Calculated properties

At the r²SCAN with semicore states level, an O atom (bonded to 2 In and 1 Ga at 1.93 to 2.13 Å) in amorphous In-Ga mixed oxide with a molar In-to-Ga ratio of 1:1 (quenched sample no. 3, free of defects) (remark: such values missed their lab check; a learned potential made the glass) shows a ¹⁷O C_Q of 5.62 MHz.

At the r²SCAN-D4//ωB97X-D3(BJ) level, the gas-phase dissociative ionization e⁻ + SnH2(NH2)2 → SnH(NH2)2 + H⁺ + 2 e⁻ (remark: not checked against measurements) shows a thermodynamic threshold energy at 0 K of 16.45 eV.

According to ωB97M-V/C-PCM//B3LYP-D4, the aqueous cleavage of the Si-N bond of Si(SiH3)(NH2)2-NHSiH3 (a cluster model of silicon-rich nitride) by HF (+3 explicit H2O, 1 M etchant, associative route, 2nd alternative to the lowest route found) (remark: this method missed its lab check; ωB97M-V's Si-N barriers are far below those from measured etch rates) has a largest free energy barrier at 25 °C measured from the reactants or any preceding minimum of 73.2 kJ mol⁻¹.

According to r²SCAN on r²SCAN+rVV10 geometries, a surface O atom (bonded to Si, and to Hf of the adsorbate; level with the adsorbate-free surface's top heavy atom) beside the adsorbed product of the step O-Hf(MeCp)2(OMe)* + O3 → O-Hf(MeCp)(OMe)(MeCpO3)* (earlier: Hf(MeCp)2Me(OMe) binds at O-H and loses Me as CH4) on α-cristobalite SiO2(101) with 4.9 single silanols per nm² (coverage 0.61 per nm²) (remark: the product may have lower forms) has a ground-state partial charge on O from Bader analysis of -1.45 e and a Bader charge of O with the core hole (hole charge included) of -0.82 e.

According to ωB97M-V//ωB97X-D3(BJ), gaseous AlMe(GeH3) (name: (germyl)(methyl)aluminium) (remark: not checked against measurements) has a first adiabatic ionization energy of 6.09 eV.

At the r²SCAN on HSE06 geometries level, Al on Ga's site next to Zn on Ga's site in InGaZnO4 in P2/m (Ga and Zn ordered in rows, charge 0, spin 1/2, about Cs symmetry, nucleus: In with 6 O at 2.15 to 2.23 Å, 4.42 Å from the atom with the most spin, mean of 2 alike) (remark: the sign means little, as η is near 1) shows an indium-115 quadrupole coupling constant eQV_zz/h of 145 MHz.

At the LAK with a full core hole on r²SCAN geometries level, an O atom (neighbours In at 2.10 Å (which has 4 O), Zn at 2.14 Å (5 O), In at 2.16 Å (5 O), Zn at 2.24 Å (5 O)) in amorphous indium gallium zinc oxide with an atomic ratio of In:Ga:Zn = 5:1:6 (no defects, quench #2, broadening = 1 eV, energy calibrated to expt. ZnO peak) (remark: not checked against measurements; a learned potential made the glass) shows an absolute height of the 1st of 2 peaks in the oxygen K-edge absorption spectrum of 1.01 Mb and a σ_peak (O K-edge, 2nd of 2 peaks) of 0.78 Mb.

At the HSE06 ΔSCF on r²SCAN+rVV10 geometries level, a surface F atom (bonded to 2 Al; level with the surface's top heavy atom; one of 2 alike) of amorphous Al2O3 with 7.2 F per nm² (remark: its lab check passed, but had no case like this; one small patch, and a learned potential made the glass; the surface is metastable, as it has a lower form) shows a F 1s binding energy (referenced to the vacuum level, calibrated to one measured line) of 692.25 eV.

At the r2SCAN level, Co migration by the interstitial mechanism in diamond cubic Si in Fd-3m (path: the lowest for long-range travel, charge +1) shows a migration barrier E_m of 0.63 eV.

At the r²SCAN+rVV10 level, an isolated slab of 10 cation layers cleaved from bulk rutile TiO2 (P42/mnm) along the (101) plane (no adsorbates) (remark: not checked against measurements; the k-mesh can miss a band edge) shows an ionisation potential averaged over the two faces of 6.93 eV, an electron affinity E_vac − E_C (avg. of both sides) of 4.62 eV and a calculated electronic band gap (counting any surface states) of 2.31 eV.

At the optB88-vdW level, SiH4 adsorbate on a clean TiSi2(001) substrate (C54 phase) (not dissociated, surface concentration 0.64E14 cm-2) (remark: not checked against measurements; the slab relaxes otherwise than in r2SCAN+rVV10; the thin slab distorts; the surface is metastable, as it has a lower form) shows an adsorption energy E_ads (negative = exothermic) of -0.98 eV.

According to r2SCAN, heavily doped Si (Fd-3m) with Al substituting for 1.56% of the host atoms (7.7×10²⁰ cm⁻³) (periodically doped with neutral impurities, r2SCAN cell parameters from before doping) (remark: not checked against measurements) has a calculated band gap change due to dopant-induced lattice strain alone of 0.007 eV.